| formula | space group | functional | remark | polycrystalline longitudinal elastic wave velocity vl [km s⁻¹] | polycrystalline shear wave velocity [km s⁻¹] | Debye temperature from elastic constants [K] |
|---|---|---|---|---|---|---|
| FeCoGa | I4mm | GGA-PBEsol | - | 5.332 | 2.619 | 387.6 |
| orthorhombic GaAlSb2 | #31 | GGA-PBEsol | - | 4.345 | 2.462 | 265.8 |
| cubic Be3Mn4Si3O12Se | #218 | PET-OMat-S (machine-learned potential) | not the ground state | 7.074 | 3.513 | 497.8 |
| orthorhombic Al3BP3As | #25 | GGA-PBEsol | - | 7.525 | 4.229 | 528.7 |
| triclinic ZnCo3Te4O12 | #2 | r²SCAN | not the ground state | 5.051 | 2.819 | 407.4 |
| Ir4MgZnAl2 | I4/mmm | GGA-PBEsol | - | 5.264 | 2.941 | 408.4 |
| Sc3HfZr2Ru3Ir3 | Imm2 | GGA-PBEsol | - | 5.193 | 2.760 | 360.6 |
| monoclinic SnGeSi4N8 | #6 | MACE-MPA-0 (machine-learned potential) | - | 8.284 | 4.289 | 626.0 |
| orthorhombic Zn2Cd2SSe2Te | #38 | GGA-PBEsol | - | 3.903 | 1.930 | 218.5 |
| monoclinic FePd3Ni2 | #10 | r²SCAN | - | 5.320 | 2.742 | 387.3 |
| orthorhombic CsRb3Pd2H4 | #38 | GGA-PBEsol | - | 2.445 | 1.306 | 151.4 |
| cubic MgLaCuZn | #216 | PET-MAD-S 1.6 (machine-learned potential) | - | 3.572 | 1.597 | 194.3 |